Crystal; Space group; System; Method; Result
PbFe2Cl6; P-31m; on the lattice of PbMn2Cl6; revTPSS; "DOS near EF (about ±0.2 eV) 1.081 states/eV per atom; spin polarisation of the electronic states near the Fermi level -100 %; maximum atom-resolved spin moment 3.540 Bohr magnetons"
Cd₃In; Pm3̄m; +2.4% biaxial strain in the (001) plane, other dimensions held; r²SCAN-L; "DOS near EF (about ±0.2 eV) 0.389 states/eV per atom; Fermi-surface average of vF 12.97 10⁵ m/s; strain energy 7.049 meV/atom; average in-plane normal stress (+ tensile, − compressive) 2.167 GPa"
PdCo3Au3In5; P3m1; -; PBEsol; formation energy from the elements 0.02 eV per atom
Cu₆NAsBi₂; Fm3̄m; -; r²SCAN; "volumetric mass density 8.940 g/cm3; ⟨dNN⟩ 2.224 Å; cell length a 8.706 Å; average distance from the Cu site to its first coordination shell 1.952 Å"